DFT results

Crystal; Space group; Functional; Result; experiment
trigonal Na₂ThN₂; P3̄m1, no. 164; r²SCAN; computed least direct gap 2.50 eV; -
monoclinic Na₂CdO₂; C2, no. 5; HSE; "computed least direct gap 2.25 eV; density 4.41 g/cm³"; -
tetragonal lutetium oxyiodide (LuOI); P4/nmm, no. 129; GGA-PBE; computed least direct gap 3.65 eV; -
Cd(NH3)I2; R3m; HSE; computed least direct gap 3.40 eV; -
Cs2InNbSe4; C2; HSE; computed least direct gap 1.98 eV; -
zinc-blende cobalt(II) oxide; -; HSE; "computed least direct gap 2.49 eV; density 5.26 g/cm³"; CoO (Fm-3m): density = 6.5 g/cm³ (298 K)
orthorhombic CuFeO(AsO₄); Pnma, no. 62; r²SCAN; computed least direct gap 1.45 eV; -
orthorhombic KTeO₃; Ima2, no. 46; HSE; computed least direct gap 3.13 eV; -